With hybrid DFT (HSE06), we obtain for the (111) surface of CsZn₂HP₂O₈ (Cmce) (half a layer of Cs termination above 2 O, from the bulk band edges) an ionization potential of 7.42 eV.
Calculations on the (110) surface of cesium tribromocuprate(II) (C222₁) (Cs termination above Br, from the bulk band edges) with hybrid DFT (HSE06) yield an ionization potential of 6.22 eV.
With hybrid DFT (HSE06), we obtain for the (010) surface of CsCuUSe₃ (Cmcm) (Cs termination above 2 Se, from the bulk band edges) an ionization potential of 3.18 eV.
Calculations on the (100) surface of GdPtSb (F-43m) (ending in GdSb over Pt, from the bulk band edges) with DFT (r2SCAN) yield an ionization potential of 3.40 eV.
Calculations on the (010) surface of Sr3Si2As4 (C2/c) (ending in Sr over SrAs2, from the bulk band edges) with r2SCAN+rVV10 yield an ionization potential of 3.86 eV.
With DFT (r2SCAN), we obtain for the (100) surface of HfGe₂O₆ (C2/c) (O termination above O and Ge, from the bulk band edges) an ionization potential of 8.44 eV.
With DFT (r2SCAN), we obtain for the (001) surface of copper cadmium germanium sulfide (I4̄2m) (half a layer of Cu termination above 2 S, from the bulk band edges) an ionization potential of 4.96 eV.
With r2SCAN+U, we obtain for the (130) surface of sodium iron trifluoride (Cmcm) (NaF termination above 2 F, from the bulk band edges) an ionization potential of 4.18 eV.